DFT results

## hydrogen interstitial close to the amorphous Y$_2$O$_3$/amorphous SiO$_2$ interface, 5.6 Å from interface 2 on the a-Y$_2$O$_3$ side, q = +1: 1 O + 1 Y neighbours, q = -2: 4 Y neighbours
HSE06 results
remark: one site in one model; shallow levels aren't counted; its depth differs with its charge
equilibrium trap charge state with E$_F$ at E$_v$ of a-Y$_2$O$_3$: 1 e
equilibrium charge state at E$_F$ = E$_C$ in a-Y$_2$O$_3$: -1 e